Calculated properties

We ran harmonic transition-state theory on r2SCAN+rVV10//rev-vdW-DF2 on the dissociation of adsorbed NbBr5 into adsorbed NbBr4 and Br on the I-covered, Si-terminated NbSi2(10-12) surface (5.2 I nm⁻²) (lateral cell area: 1.53 nm²) (remark: the same calculation in rev-vdW-DF2 missed its lab check on clean surfaces' barriers; the saddle has no imaginary mode on a rigid slab; the surface itself rearranges; the layer rearranges into a higher form than its reference, and a lower one may exist; may be too fast, as any rise to the separated fragments isn't counted) and found that its log10 of the reactive uptake coefficient at 300 °C, excluding site blocking by the layer is -9.7.

We ran r²SCAN on a Zn atom (bonded to 3 O and 1 H; to 4 O without the defect; 1.81 Å from the defect) at an O vacancy holding two H (charge 0; as two H on metals; the missing O was bonded to 2 Ga and 1 Zn; nearest metals Ga at 1.8 Å, Zn at 2.0 Å, Ga at 2.8 Å, Zn at 3.2 Å and Zn at 3.3 Å) in Ga-Zn-O in the amorphous phase (Ga:Zn at. ratio 1:5) (remark: such values missed their lab check; a learned potential made the glass; includes a lasting rearrangement of the glass) and found that its ⁶⁷Zn C_Q is 21.8 MHz and its electric field gradient asymmetry parameter is 0.74.

We ran PBE0-D3(BJ)//ωB97X-D3(BJ) on the gas-phase ion-pair formation e⁻ + Mo(C2Me2)(CO)5 → Mo(C2Me2)(CO)4⁻ + CO⁺ + e⁻ (C2Me2: 2-butyne) (remark: not checked against measurements) and found that its 0 K thermochemical limit for the reaction is 14.05 eV.

When an O atom (neighbours Ga at 1.87 Å (which has 4 O), Zn at 1.97 Å (4 O), Zn at 2.00 Å (4 O), In at 2.20 Å (6 O)) in amorphous InGaZnO4 (cooled at 3 K/ps) (defect-free, quenched sample 7, 1 eV broadening, energy scale calibrated to ZnO's measured peak) is calculated with r2SCAN with half a core hole (remark: such values missed their lab check; a learned potential made the glass), the E_onset (O K-edge, σ = 0.25 Mb) is 532.94 eV, the centre of gravity of the oxygen K-edge X-ray absorption spectrum over 528–548 eV is 538.99 eV, the E_peak (O K-edge XAS, peak 1 of 3) is 535.1 eV, the photon energy of O K-edge absorption peak 2 of 3 is 538.8 eV and the energy of the 3rd of 3 peaks in the O K-edge XAS spectrum is 545.0 eV.

We ran r2SCAN+rVV10 on polar Pca2₁ HfO2 with cation-site fractions of 6.25% Ba and 12.5% Nb (zero stress, single Hf26Nb4Ba2O64 SQS, single domain, axis 1 ∥ long axis, axis 3 ∥ P (fluorite reference)) and found that its frozen-ion piezoelectric stress coefficient e33 is 0.61 C m⁻², its internal-strain term of e33 is -2.01 C m⁻² and its frozen-ion elastic constant C33 is 425 GPa.

We ran r²SCAN on an O atom (bonded to 2 In and 2 Zn; 3.92 Å from the defect) at interstitial H (charge -1; as H on metal; nearest metals Zn at 1.6 Å, In at 2.0 Å, Zn at 2.7 Å, Zn at 2.8 Å and Zn at 3.1 Å) in a-InGaZnO (In:Ga:Zn = 4:2:3) (remark: not checked against measurements; a learned potential made the glass; usually not the lowest form at this charge; includes a lasting rearrangement of the glass; without the cell's charged background, about 0.2 eV higher per unit of positive charge; with the core hole its sign may differ) and found that its initial-state O 1s core-level binding energy shift relative to the O average in the defect-free film is 0.22 eV and its initial-state chemical shift of the O 1s XPS binding energy from the same atom's defect-free value is -0.11 eV.

When a free-standing 1.24 nm thick (111) film of TiSi2 [Fddd] (with a the shortest axis and c the longest, 20 atomic layers, both faces Si-terminated and cut 0.28 Å above the next Si layer, with 4.4 N atoms/nm² adsorbed in an ordered layer on the top face) is calculated with RPBE on rescaled r2SCAN geometries (remark: not checked against measurements; for the clean film: partly reconstructed from the ideal cut), the adsorption energy per N atom relative to ½ N2 (negative = bound, no ZPE) is -0.84 eV.

When H3O⁺-mediated acid hydrolysis of Si(OH)3-F at the silicon–fluorine bond in aqueous media (1 extra explicit H2O, etchant concentration 1 mol/L, stepwise via adduct) is calculated with r2SCAN-D4/SMD//B3LYP-D4 (remark: this method missed its lab check; the change with temperature is unreliable; with so few waters the barrier may be far off), the log10 of the reaction rate per bond in 1/s from the Eyring equation at 80 °C with 1 M etchant is -5.2 and the log10 of the reaction rate per bond in 1/s from the Eyring equation at 160 °C with 1 M etchant is -3.2.

When SiMe3(NMe2) adsorbed on α-quartz SiO2(0001) with 9.7 F per nm² (coverage 0.70 per nm², intact) is calculated with r2SCAN+rVV10, the Q_Bader(adsorbate), net is 0.12 e and the vacuum-level change caused by the adsorbate is -1.20 eV.

When the gas-phase dissociation LaCl3(py)⁺ → LaCl3⁺ + pyridine (py: pyridine) is calculated with ωB97M-V//ωB97X-D3(BJ) (remark: not checked against measurements), the dissociation energy at 0 K is 2.10 eV.

When the first transition state in the aqueous cleavage of the Si-C bond of Si(OH)2F-CH3 (a cluster model of a low-k organosilicate) by OH⁻ with N(CH3)4⁺ (3 further explicit waters, etchant at 1 mol/L, its parts already together, associative path; at this point: Si-O forms) is calculated with B3LYP-D4/C-PCM, the Si–C_LG distance (LG: leaving group) is 1.857 Å, the modulus of the imaginary frequency ω_i is 127 1/cm, the internuclear distance of the nascent Si–O bond is 2.438 Å and the forming bond–leaving group bond angle is 84 degrees.

When the reaction Co(hfac)2* → Co(hfac)2(g) at the added Co atom (originally bonded to 4 Cl) on (10-14) surface of CoCl2 with one extra CoCl2 unit (A = 1.49 nm² per surface cell) is calculated with rev-vdW-DF2//r2SCAN+rVV10 (remark: not checked against measurements; another spin state is close in energy), the desorption energy of the etching product is 0.93 eV.

When a Ti atom (bonded to 4 N, and to 2 O of the surface) of intact adsorbed Ti(NMe2)4 on Mo(110) slab with a p(2×1) array of O adatoms in threefold-coordinated hollows (½ monolayer) (adsorbate coverage of 0.89 per nm²) is calculated with PBEsol ΔSCF on r2SCAN+rVV10 geometries (remark: its lab check passed, but had no case like this; its calibration, in a metal, may not carry over; at best metastable, as a reacted form is lower; less sure for a transition metal in a compound), the Ti 2p3/2 binding energy (referenced to the Fermi level, calibrated to one measured line) is 455.35 eV.

We ran LAK on r2SCAN geometries on InAs (F-43m) with Ca on 1.56% of the In sites (2.8×10²⁰ cm⁻³) (periodic array of neutral dopants, at the undoped r2SCAN+rVV10 lattice, no spin-orbit coupling) (remark: the same calculation in HSE06 missed its lab check) and found that its Burstein–Moss shift of the undoped host at the same hole concentration in the rigid-band approximation is 0.239 eV, its optical effective mass of the undoped host at the same hole concentration in the rigid-band approximation is 0.482 mₑ and its unscreened plasma energy of the undoped host in the rigid-band approximation at the same hole concentration is 0.891 eV.

When an O atom (bonded to 2 Ga and 1 Zn; 3.45 Å from the defect) at interstitial H (charge +1; as a hydroxyl; nearest metals Ga at 2.4 Å, Ga at 2.4 Å, Ga at 2.5 Å, Ga at 2.9 Å and Zn at 3.1 Å) in Ga-Zn-O in the amorphous phase (Ga:Zn at. ratio 5:1) is calculated with LAK on r2SCAN geometries (remark: such values missed their lab check; a learned potential made the glass), the ¹⁷O quadrupole coupling constant (C_Q) is 4.95 MHz.

We ran HSE on the complex formed by an Al-for-Si substitution and an Al-for-Si substitution in β-Si3N4 (charge -1, spin 1/2, about Cs symmetry, nucleus: Si with 4 N at 1.74 Å, 3.33 Å from the atom with the most spin, mean of 2 alike) (remark: the isotropic part lacks core polarization) and found that its Si-29 contact hyperfine constant is 3.06 MHz and its ²⁹Si anisotropic HFCC A_aniso (A∥ = A_iso + 2A_aniso) is -0.56 MHz.

When Ge3N4 [P63/m] (structure type β-Si3N4, shear loading on (01-10) parallel to [0001], other σ_ij = 0) is calculated with r²SCAN, the lowest zone-center optical phonon frequency at 21% shear strain (negative if imaginary) is 3.20 THz.

When an O atom (neighbours Ga at 1.85 Å (which has 4 O), Ga at 1.90 Å (3 O), Zn at 1.91 Å (3 O); 2.63 Å from the defect) at an O vacancy with one H 3.4 Å away (charge 0; as H on metal; the missing O was bonded to 1 Ga and 3 Zn; the metals nearest to the vacant site are Zn at 1.7 Å, Ga at 1.8 Å, Zn at 2.0 Å, In at 3.2 Å and Ga at 3.5 Å) in a-InGaZnO (In:Ga:Zn = 3:2:1) is calculated with HSE06 on r2SCAN geometries (remark: a learned potential made the glass; this form is never the stable one in HSE06), the atomic s spin population ρ_s in the PAW sphere is 0.005 electrons and the p contribution to the atom's net spin in its projector augmented-wave (PAW) sphere is 0.057 electrons.

We ran r²SCAN on an In atom (bonded to 6 O; 2.47 Å from the defect) at interstitial H (charge -1; as a hydroxyl; nearest metals In at 2.5 Å, In at 2.5 Å, In at 2.5 Å, Ga at 2.9 Å and Ga at 3.1 Å) in In-Ga-O in the amorphous phase (In:Ga at. ratio 1:2) (remark: not checked against measurements; a learned potential made the glass; metals trap two of the electrons, and in HSE06 such forms are almost never as stable as charge +1; includes a lasting rearrangement of the glass; without the cell's charged background, about 0.2 eV higher per unit of positive charge; with the core hole its sign may differ) and found that its initial-state In 1s core-level binding energy shift relative to the In average in the defect-free film is -0.01 eV and its initial-state chemical shift of the In 1s XPS binding energy from the same atom's defect-free value is -0.01 eV.

When an ordered monolayer of the carboxylic acid C19H38O2 (R-COOH → RCOO* + H*, R = octadecyl, H* on a surface anion) on bare Ga2O3(010) in its β phase (coverage 4.37 molecules nm⁻², 3 per surface cell) is calculated with rev-vdW-DF2 (remark: this kind of calculation missed its lab check), the adlayer thickness from the outermost atom of the uncoated surface to that of the adsorbates, disregarding hydrogen is 20.3 Å.

When AlH(Me-amd) adsorbed on Al-terminated Ni2Al3(10-11) (Me-amd: N,N'-dimethylacetamidinate) is calculated with rev-vdW-DF2, the nearest-neighbor distance from adsorbate Al to surface Al is 2.56 Å, the minimum adsorbate–surface N–Al distance is 1.99 Å, the minimum adsorbate–surface C–Al distance is 2.06 Å, the intra-adsorbate Al–N bond length is 1.97 Å, the length of the longest C-N bond within the adsorbed species is 1.55 Å and the intra-adsorbate Al–C bond length is 2.52 Å.

When the reaction As-Se + HCl → As-Cl + H-Se of one molecule with one As-Se bond in As2Se3 glass (at a representative 2.42 Å As–Se bond, attacked As coordinated by 3 Se, leaving Se by 2 As, As–Se–As angle 100°, before adsorption of the molecule) is calculated with r2SCAN+rVV10 (remark: a learned potential made the glass), the partial charge of the attacked arsenic from Bader analysis is 0.51 e and the net Bader charge on the departing Se is -0.33 e.

When the etch step (*Ge)Ge(OH)3 + H2O(g) + NH3(g) → *GeH + Ge(OH)4(g) + NH3(g) (H2O breaking the last Ge-Ge back bond, with NH3 as the proton's relay; once the site has reacted with 2 H2O) on Ge(111), with one H on each top Ge atom (1.25 nm² cell) is calculated with HSE06-D3(BJ)//r2SCAN+rVV10 (remark: its k-points omit Γ, so the gap may be too wide; may include the relief of strain in an etched pit), the calculated gap between the highest occupied and lowest unoccupied levels of the thin slab, surface states included, after the step and loss of any gaseous product is 1.90 eV, the highest occupied energy level of the slab relative to vacuum after the reaction step and removal of any gaseous product is -4.88 eV and the lowest unoccupied eigenvalue of the reacted slab, referenced to the vacuum level, with no gas-phase products present is -2.99 eV.

We ran ωB97M-V/SMD//B3LYP-D4 on Zn–Te oxidation by H2O2(aq) in ZnTe modeled as the Zn(OH)(H2O)2-TeH cluster (microsolvated by 3 additional H2O, c(etchant) = 1 mol/L, oxidation in multiple steps) (remark: this method missed its lab check; probably too high, as this functional overestimates saddles with a long O-O bond; includes the metal's uptake of water; the metal may hold too few waters) and found that its electronic energy of the second transition state relative to the separated reactants, Te-O forms, Zn-Te breaks, O-O breaks and H transfer is 24.8 kJ mol⁻¹.